DFT results

Ti3Nb2Mo (P21/m), (10-1) surface
functional: the study of adsorption in HSE06+D4 (starting from r²SCAN's structures)
energy change on oxygen adsorption using the HSE06 hybrid functional with Grimme's D4 dispersion: -3.10 eV

Al8BiAs7 (F-43m), (110) surface
functional: the study of adsorption in HSE06+D4 (starting from r²SCAN's structures)
energy change on oxygen adsorption using the HSE06 hybrid functional with Grimme's D4 dispersion: -0.35 eV
energy change on sulfur adsorption using the HSE06 hybrid functional with Grimme's D4 dispersion: -0.53 eV
ΔE_O* − ΔE_S* at the HSE06-D4 level: 0.176 eV

orthorhombic ZnGeN2 (Pna21), (010) surface
functional: the study of adsorption in HSE06+D4 (starting from r²SCAN+rVV10's structures)
energy change on oxygen adsorption using the HSE06 hybrid functional with Grimme's D4 dispersion: 2.27 eV
energy change on sulfur adsorption using the HSE06 hybrid functional with Grimme's D4 dispersion: -0.49 eV
ΔE_O* − ΔE_S* at the HSE06-D4 level: 2.75 eV

Sc2Te3 (Fddd), (001) facet
functional: the study of adsorption in HSE06+D4 (starting from r²SCAN+rVV10's structures)
energy change on oxygen adsorption using the HSE06 hybrid functional with Grimme's D4 dispersion: 0.17 eV
energy change on sulfur adsorption using the HSE06 hybrid functional with Grimme's D4 dispersion: -0.35 eV
ΔE_O* − ΔE_S* at the HSE06-D4 level: 0.517 eV